LDA on r²SCAN+rVV10 geometries run on Pca2_1 HfO2 (011) slab in vacuum (8 cation layers), bulk polarization along c, 1×2 supercell, OH⁻ on the positive termination and H⁺ on the negative one, each at a coverage of 3 per 74 Å² cell (remark: not checked against measurements; includes the effect of the field from its faces' net charge; it may have no barrier to the lower form; rough, as the bare film leaves this phase; only metastable) finished: reaction energy ΔE per +/− charge pair deposited on the surfaces of the adsorbate-free slab, with H2O as reactant (negative if downhill) = -1.276 eV
LDA on r²SCAN+rVV10 geometries run on Pca2_1 Hf0.5Zr0.5O2 (011) slab in vacuum (8 cation layers), polar axis c, Hf and Zr in alternate planes, with 1 × (O replaced by N on the positive face and H⁺ added on the negative face) per 37 Å² cell (remark: not checked against measurements; rough, as the bare film leaves this phase) finished: formation energy per surface charge pair from the bare film and NH3, with H2O as byproduct (negative values are favorable) = 1.974 eV
r²SCAN on r²SCAN+rVV10 geometries run on isolated slab with 8 metal-atom layers built from bulk P42/nmc ZrO2 in the (100) orientation, both surfaces with 1 × (2 Cl in place of one O) per 37 Å² cell each, indexed to a 3.6 Å × 3.6 Å × 5.2 Å cell (remark: not checked against measurements; rough, as the bare film leaves this phase) finished: ΔE per O → 2 Cl exchange vs. the bare slab (HCl in, H2O out, negative if favorable) = -1.845 eV